Calculated properties

With HSE06, we obtain for Mg₂ScAu (#216) an average volume per atom of 19.3 Å3/atom.

Calculations on In₅GaAsPSb₄ (#8) (+1% strain along [100], no Poisson relaxation) with r2SCAN yield a mean nearest-neighbour distance of 2.655 Å, a minimum distance from Sb to its nearest neighbors of 2.662 Å and a longest Sb–X distance (X = first-shell neighbor) of 2.870 Å.

With AM05, we obtain for RbTaF₃ (#221) a density of states within about 0.2 eV of the Fermi energy of 1.114 states/eV per atom.

Calculations on NiPt₂Au₉ (#12) ((001) in-plane biaxial strain of +3%, no out-of-plane cell relaxation) with r2SCAN yield a density of states within about 0.4 eV of the Fermi energy of 0.562 states/eV per atom, an elastic strain energy of 30.32 meV atom⁻¹ and a mean in-plane stress σ_∥ (positive = tensile) of 8.880 GPa.

Calculations on ordered Sr₀.₅Ca₀.₅MoO₄ (#82) with PBEsol yield an incompressibility of 76 GPa.

With HLE16, we obtain for BaBeAsH (#156) a relative permittivity ε_r (electronic contribution, averaged over directions) of 7.918, an isotropically averaged refractive index n(λ → ∞) of 2.814 and a birefringence n_∥ − n_⊥ relative to the optic axis of -0.232.

With PBEsol, we obtain for NiAgIn₄ (#123) a density of states within about 0.2 eV of the Fermi energy of 0.366 states/eV per atom, a shear modulus (VRH average) of 27.96 GPa, a Hill Young's modulus E_H of 74.65 GPa, an elastic modulus C11 of 114.1 GPa, an elastic modulus C12 of 55.74 GPa and an elastic modulus C13 of 60.22 GPa.

With HSE06, we obtain for ordered Zn₀.₅Cd₀.₅O (#123) (uniaxial [001] strain of +2.4%) a softest optical mode frequency at q = 0 (negative if unstable) of -160.7 1/cm.

Calculations on Pb₃Ge₂Se₂Te₃ (#160) with PET-OMAD-S (machine-learned potential) yield a softest optical mode frequency at q = 0 (negative if unstable) of -27.04 1/cm.

With GLLB-SC, we obtain for Ge₂TiCl₈ (#12) a calculated E_g^dir of 2.333 eV.

Calculations on BeCd₅S₄Se₂ (#8) with r2SCAN yield a hole eff. mass (directional harmonic avg.) of 0.437 m0.

Calculations on B19′ NiTi (uniaxial [100] strain of +1%) with PBEsol yield a density of states within about 0.2 eV of the Fermi energy of 0.698 states/eV per atom, an avg. Fermi velocity v_F of 2.129 10⁵ m/s, an elastic strain energy of 0.636 meV atom⁻¹ and a σ_uniaxial (tensile > 0) of 1.113 GPa.

Calculations on ScRhNiZn (#216) with HISS yield a calculated energy gap of 0.00 eV.

With LDA, we obtain for Ga3BP4 (P-4m2) (+0.75% biaxial strain in the (001) plane) (remark: without LO-TO splitting) a highest phonon wavenumber at q = 0 (without LO–TO splitting) of 632 1/cm.

With LDA, we obtain for In4PAs3 (Pm) an average volume per atom of 26.7 Å3/atom.

With r2SCAN, we obtain for Ba₂NiAgN (#123) a unit-cell parameter a of 5.796 Å, a length of lattice vector c of 3.568 Å, a density ρ of 6.306 g/cm^3 and a mean nearest-neighbour distance of 2.553 Å.

Calculations on WRuIrCu (#47) with AM05 yield a ΔH_f of 0.08 eV atom⁻¹.

With r2SCAN, we obtain for RuPtGaAl (#216) a density ρ of 11.87 g/cm^3, a mean nearest-neighbour distance of 2.614 Å, a unit-cell parameter a of 6.036 Å and a Ga-site bond length averaged over the 8 nearest neighbours of 2.614 Å.

Calculations on AlPt₂Si₂ (#12) with HSE12 yield a density of states within about 0.2 eV of the Fermi energy of 0.195 states/eV per atom.

With r2SCAN+rVV10, we obtain for Zr₂InC (#160) a ΔH_f of -0.85 eV atom⁻¹.

Calculations on SrCaBi₃ (#15) with MACE-MPA-0 (machine-learned potential) yield an incompressibility of 37 GPa.

With PET-OMat-S (machine-learned potential), we obtain for TaMoSiC₃ (#156) an elastic modulus C44 of 34.96 GPa, a VRH Poisson's ratio of 0.360, a polycrystalline longitudinal sound velocity of 6.104 km s⁻¹, a transverse acoustic velocity v_T in polycrystalline form of 2.851 km s⁻¹ and a θ_D from the mean sound velocity of 411.2 K.

Calculations on ordered Nb₄Mo₀.₅W₀.₅ (#2) with AM05 yield a density of states within about 0.4 eV of the Fermi energy of 1.126 states/eV per atom.

Calculations on Be₄MgSe₄Te (#44) with HISS yield a calculated E_g^dir of 2.763 eV and a hole eff. mass (directional harmonic avg.) of 0.451 m0.